TaNb₂V₃N₆ (space group Amm2) by r2SCAN meta-GGA => mean interatomic distance between vanadium and its 6 nearest neighbouring atoms 2.121 angstrom